DFT results

| compound | case | method | result |
|---|---|---|---|
| the second intermediate in the aqueous cleavage of the Si-N bond of Si(NH2)2F-NHSiH3 (a cluster model of silicon nitride) by F⁻ with NH4⁺ | 3 further explicit waters, etchant at 1 mol/L, its parts already together, associative path; at this point: adduct | B3LYP-D4/C-PCM | interatomic distance r(Si-N) for the bond to the departing group 1.860 Å |
| second intermediate in the aqueous cleavage of the Si-N bond of Si(NH2)3-N(SiH3)2 (a cluster model of silicon nitride) by water (helped by ethylenediamine) | 3 further explicit waters, etchant at 1 mol/L, associative path; at this point: adduct | B3LYP-D4/C-PCM | interatomic distance r(Si-N) for the bond to the departing group 1.776 Å; new-bond length d(Si–O) 1.712 Å; entering group–reaction centre–leaving group bond angle 100 deg |
| first transition state in the aqueous cleavage of the Si-N bond of Si(NH2)3-NHSi(OH)3 (a cluster model of silicon nitride) by F⁻ | 3 further explicit waters, etchant at 1 mol/L, associative path; at this point: Si-F forms | B3LYP-D4/C-PCM | interatomic distance r(Si-N) for the bond to the departing group 1.746 Å; absolute value of the imaginary frequency 130 cm^-1; length of the forming Si–F bond 2.266 Å; ∠(incoming group···central atom–leaving group) 81 deg |
| third transition state in the aqueous cleavage of the Si-N bond of Si(OSiH3)(NH2)2-NHSiH3 (a cluster model of silicon oxynitride) by HF2⁻ | 3 further explicit waters, etchant at 1 mol/L, associative path; at this point: H transfer | B3LYP-D4/C-PCM | interatomic distance r(Si-N) for the bond to the departing group 1.994 Å; absolute value of the imaginary frequency 790 cm^-1 |
| first-formed intermediate of the etch step in which aqueous HF$_{2}$⁻ breaks the Si-N linkage of the silicon nitride model compound Si(NH$_{2}$)F$_{2}$-NHSiH$_{3}$ | 3 further explicit waters, etchant at 1 mol/L, associative path; at this point: adduct | B3LYP-D4/C-PCM | interatomic distance r(Si-N) for the bond to the departing group 1.731 Å |
| second intermediate in the aqueous cleavage of the Si-N bond of Si(SiH3)(NH2)2-NHSiH3 (a cluster model of silicon-rich nitride) by H3PO4 | 3 further explicit waters, etchant at 1 mol/L, associative path; at this point: adduct | B3LYP-D4/C-PCM | interatomic distance r(Si-N) for the bond to the departing group 1.734 Å; new-bond length d(Si–O) 1.827 Å; entering group–reaction centre–leaving group bond angle 90 deg |
| first transition state in the aqueous cleavage of the Si-N bond of Si(NHSiH3)3-NH2 (a cluster model of silicon nitride) by OH⁻ with N(CH3)4⁺ | 3 further explicit waters, etchant at 1 mol/L, its parts already together, associative path; at this point: Si-O forms | B3LYP-D4/C-PCM | interatomic distance r(Si-N) for the bond to the departing group 1.747 Å; absolute value of the imaginary frequency 120 cm^-1; length of the forming Si–O bond 2.554 Å; ∠(incoming group···central atom–leaving group) 80 deg |
| second intermediate in the aqueous cleavage of the Si-N bond of Si(NH2)3-NHSiH3 (a cluster model of silicon nitride) by acid hydrolysis with H3O⁺ | 3 further explicit waters, etchant at 1 mol/L, associative path; at this point: adduct | B3LYP-D4/C-PCM | interatomic distance r(Si-N) for the bond to the departing group 1.735 Å; new-bond length d(Si–O) 1.658 Å; entering group–reaction centre–leaving group bond angle 119 deg |